DFT results

Crystal	Case	Functional	Remark	d(Ru–C) at the transition state for the bond being cleaved [Å]	Rigid-slab imaginary frequency at the first-order saddle point, given as a positive number [cm⁻¹]	net charge on the adsorbate at the saddle point (Bader partitioning) [e]	ZPE correction to Ea,fwd [eV]
the reaction Ru(C6H6)(chd)* → Ru(C6H6)* + chd* on Ru(10-15) precovered with 1.2 chd per nm²	1.69 nm² cell, chd: 1,3-cyclohexadiene	rev-vdW-DF2	DFT didn't follow the whole path	2.18	235	-0.48	-0.01